First-principles data

When Ra₂CdPoO₆ in Fm-3m, no. 225 is calculated with r²SCAN shifted to the HSE06 gap with spin–orbit coupling, the α_dir(589 nm) is 7.3 per μm and the ideal solar conversion efficiency of a 0.5 micron thick PV cell without phonon-assisted absorption is 20.8 %.

When rock-salt manganese(II) telluride is calculated with r²SCAN+rVV10 shifted to the HSE06 gap, the α_dir(589 nm) is 8.2 per μm and the ideal solar conversion efficiency of a 0.5 micron thick PV cell without phonon-assisted absorption is 9.7 %.

When NbRhCuGa in F-43m is calculated with r²SCAN shifted to the HSE06 gap, the α_dir(589 nm) is 100 per μm and the ideal solar conversion efficiency of a 0.5 micron thick PV cell without phonon-assisted absorption is 7.8 %.

When LiZrRhGe in F-43m, no. 216 is calculated with r²SCAN shifted to the HSE06 gap, the α_dir(589 nm) is 0.00 per μm and the ideal solar conversion efficiency of a 0.5 micron thick PV cell without phonon-assisted absorption is 8.5 %.